Simulation summary

Formula	Symmetry	Case	Method	Remark	Result
orthorhombic Br4 Fe1 Tl1	No. 52	(001) surface, 15.2 Å film	HSE	not the ground state	ionization potential 7.73 eV
hexagonal Cu1 In1 Y1	No. 189	(10-10) surface, 12.9 Å film	HSE	-	calculated Eg 0.00 eV
M-type LuTaO4	C2/c	Ni substituting for Ta, 1 in 4	GGA-PBEsol	-	substitutional energy 10.32 eV
monoclinic Br6 Cu1 Pd1	No. 12	freestanding sheet, 1 layer	r2SCAN+rVV10	-	net spin moment 0.12 μB per atom
Mg3Y3PdAuCu	P3	-	AM05	-	density of states within about 0.4 eV of the Fermi energy 0.766 states/eV per atom
rhombohedral Co4 Ga3 Mn1	No. 166	germanium substitutional on gallium (Ge_Ga) (14-fold site), 1 in 12	GGA-PBEsol	-	a-axis length 4.003 Å; cell parameter along the c axis 19.66 Å; average bond length at the dopant site (14 nearest neighbors) 2.611 Å; relative change in mean atomic volume 0.102 %
BaSn2O3	Cmcm	-	vdW-DF2	-	formation energy per atom -2.10 eV/atom
monoclinic Au3 Ga1 In1 Sn1	No. 11	neutral tin-on-gallium antisite defect (Sn_Ga), 24-atom cell	r²SCAN	-	density of states within about 0.4 eV of the Fermi energy 0.331 states/eV per atom
rhombohedral Al3 Ga3 N7 Sc1	No. 160	-	DFT-LDA	doubtful: it includes the strain energy of another functional's geometry	formation energy per atom -1.37 eV/atom
Sr3Zn2Sn2	Immm	neutral Sn interstitial, 35-atom cell	optB86b-vdW	-	density of states within about 0.4 eV of the Fermi energy 0.478 states/eV per atom
cubic F6 Na1 Rb2 Ru1	No. 225	neutral copper interstitial (Cu_i), 30-atom cell, from the pure elements	GGA-PBEsol	-	E_f 3.37 eV
monoclinic Ge1 O4 Sn1	No. 14	-	r²SCAN	-	density ρ 6.618 g/cc; avg. NN distance rNN 1.915 Å; a-axis length 5.463 Å; unit-cell edge length b 4.624 Å; cell parameter along the c axis 5.476 Å; conventional unit-cell parameter β 112.1 °
trigonal C1 Hf1 N1 Nb1	No. 156	neutral hafnium vacancy (V_Hf) (next to 6 N), 32-atom cell, from the pure elements	MACE-MPA-0 (machine-learned potential)	-	E_f 3.01 eV
trigonal Al3 N2 Y9	No. 164	neutral aluminum-on-nitrogen antisite defect (Al_N), 28-atom cell	HISS	-	density of states within about 0.4 eV of the Fermi energy 0.561 states/eV per atom
orthorhombic Ga2 Nb3 Ti1	No. 65	-	HSE	doubtful: it includes the strain energy of another functional's geometry	formation energy per atom -0.32 eV/atom
rhombohedral Mg1 Te7 Zn6	No. 160	neutral tellurium-on-zinc antisite defect (Te_Zn) (site 6 of 6), 42-atom cell, from the pure elements	r²SCAN	-	E_f 2.91 eV
monoclinic Fe1 Pd1 Pt3	No. 8	-	HSE	-	density of states within about 0.4 eV of the Fermi energy 0.573 states/eV per atom; degree of spin polarisation around EF -50.83 %; maximum site-projected spin moment 3.769 μB; mixing enthalpy with respect to I4/m FePt4 and I4/m FePd4 -4.376 meV atom⁻¹
La5 Mg6 Sr1	-	(001)-cut slab, about 8 Å thick ({110} on the underlying cubic axes), with Lu for the outermost La	HSE	-	work function Φ 3.38 eV
hexagonal Pd2 Sn1 Y1	No. 194	(10-10) surface, 3.9 Å film	GGA-PBEsol	-	work function Φ 3.70 eV
cubic Cu1 Ni1 Rh1 Zn1	No. 216	-	r2SCAN+rVV10	-	cell volume per atom 12.1 A^3/atom
orthorhombic Pd2 Ta1	No. 71	chromium substitutional on palladium (Cr_Pd), 1 in 18	GGA-PBEsol	-	density of states within about 0.4 eV of the Fermi energy 0.637 states/eV per atom; degree of spin polarisation around EF -3.48 %; net spin magnetisation per cell 3.232 μB; maximum site-projected spin moment 2.804 μB
rhombohedral La1 Ni1 O3	No. 167	ruthenium substitutional on nickel (Ru_Ni), 25% Ru	r²SCAN	-	density of states within about 0.4 eV of the Fermi energy 0.211 states/eV per atom; degree of spin polarisation around EF -26.55 %; net spin magnetisation per cell 7.907 μB
orthorhombic In4 S3 Te1	No. 42	-	DFT-LDA	doubtful: the cell and its end members may not have kept one structure	mixing enthalpy with respect to I4/mcm InTe and I4/mcm InS 27.34 meV atom⁻¹
monoclinic Hf1 O7 Sc2 Si1	No. 8	-	r2SCAN+D3(BJ)-ATM	-	calculated widest band gap in the vicinity of the Fermi level 5.146 eV; calculated energy separation between the highest filled and lowest empty states 5.146 eV